Calculated properties

[HSE06@PBE] GeSnO4 (space group C2): calculated smallest direct gap = 4.355 eV
[Hartree-Fock] rhombohedral SbAlO3 (space group R3m, No. 160): calculated band gap = 11.20 eV
[rSCAN] monoclinic PtNi3Ge2Si2 (space group Pm, No. 6) (remark: doubtful: it includes the strain energy of another functional's geometry): formation energy = -0.41 eV per atom
[r2SCAN] PbZrO3 (space group R-3c): onset of strong absorption (10 per μm) = 3.680 eV, reflectance at 589 nm = 19.25 %, refractive index at 589 nm = 2.563, extinction coefficient at 589 nm = 0.000, refractive index at 193 nm = 2.463, extinction coefficient at 193 nm = 1.814; vs experiment: PbZrO3 (Pbam): refractive index = 2.18 (at 589 nm, middle principal value)